First-principles data

ordered Ba<sub>0.5</sub>Sr<sub>0.5</sub>SO<sub>4</sub> [No. 164] was studied in r2SCAN meta-GGA, where its elastic constant (C11) equals 84.1 GPa, its elastic constant (C12) equals 42.1 GPa, its elastic constant (C13) equals 36.6 GPa, its elastic constant (C33) equals 79.1 GPa, its elastic constant (C44) equals 29.4 GPa and its elastic constant (C14) equals 14.1 GPa. Br<sub>2</sub>Se [No. 227] was studied in r2SCAN+rVV10, where its nearest neighbours (Se–Br) equals 2.57 Å.